{"formula": "the reaction Pt(CH3)3Cp(g) + 23 O3(g) → Pt(s) + 8 CO2(g) + 23 O2(g) + 7 H2O(g)", "xc": "ωB97M-V with measured sublimation enthalpies", "remark": "this method missed its lab check", "ΔH(298 K) of reaction [eV]": -95.35}
{"formula": "amorphous multicomponent oxide with In, Ga and Zn cations in a mole ratio of 10:1:1", "case": "11 non-hydroxyl O atoms (those within 4 Å of the defect) at interstitial H (charge +1; as a hydroxyl; nearest metals In at 2.8 Å, In at 2.9 Å, In at 2.9 Å, In at 3.0 Å and In at 3.0 Å)", "xc": "r2SCAN meta-GGA", "remark": "not checked against measurements; a learned potential made the glass; includes a lasting rearrangement of the glass; without the cell's charged background, about 0.2 eV higher per unit of positive charge", "initial-state contribution to the mean oxygen 1s binding-energy shift from the same atoms in the absence of the defect [eV]": -0.12}
{"formula": "TaCl5 adsorbed on the Al-terminated (110) face of Al3Ta after preadsorption of 7.2 CH3 species per nm²", "case": "supercell area of 1.4 nm²", "xc": "r2SCAN+rVV10//rev-vdW-DF2", "remark": "the same calculation in rev-vdW-DF2 missed its lab check on clean surfaces; an adsorbed state may be short-lived; the layer has a lower arrangement that the search missed; it binds differently on the clean surface", "change in adsorption energy relative to the clean surface (positive = weaker binding) [eV]": 1.93}
{"formula": "c-Si", "case": "defect pair of nickel at an interstitial site and a substitutional selenium impurity, charge +1, spin 1/2, about Cs symmetry, nucleus: Si with 3 Si at 2.33 to 2.35 Å and 1 Se at 2.46 Å, 4.14 Å from the atom with the most spin", "xc": "HSE06 hybrid DFT", "remark": "probably depends on the cell's size; the isotropic part lacks core polarization", "²⁹Si HFC Axx (principal value of smallest magnitude) [MHz]": -6.96, "intermediate-magnitude principal value of the ²⁹Si hyperfine tensor [MHz]": -7.36, "²⁹Si A-tensor eigenvalue of greatest magnitude [MHz]": -40.3}